Calculated properties

| Formula | Symmetry | measured | Method | Result |
|---|---|---|---|---|
| monoclinic CuMnInTe3 | #8 | - | r2SCAN | density 5.56 g cm⁻³; formation energy ΔEcp relative to the most competing phases 15 meV atom⁻¹; cohesive energy Ec 3.15 eV per atom |
| monoclinic ordered Au3Se0.5S1.5 | #3 | - | r²SCAN+D4 | formation enthalpy 0.0 eV per atom |
| monoclinic K2MgNi3O8 | #12 | - | r²SCAN+rVV10 | formation enthalpy -1.5 eV per atom |
| orthorhombic TlAgS | #63 | - | HSE06 | calculated bandgap energy 1.5 eV |
| cubic CsK2Sb | - | band gap = 1.0 eV (cubic, AlCu2Mn type, p-type), band gap = 1.0 eV (cubic, p-type photocathode) | HSEsol | calculated smallest direct gap 1.71 eV; calculated fundamental gap including spin–orbit effects 1.53 eV; density 3.56 g cm⁻³; formation energy ΔEcp relative to the most competing phases -6 meV atom⁻¹ |
| tetragonal CeZr2GeO8 | #121 | - | r2SCAN | formation enthalpy -3.2 eV per atom |
| orthorhombic CsZnScSe3 | #63 | - | r2SCAN | net magnetic moment μ 0.0 μB per atom |
| orthorhombic CoNi2 | #62 | - | r2SCAN | net magnetic moment μ 1.1 μB per atom |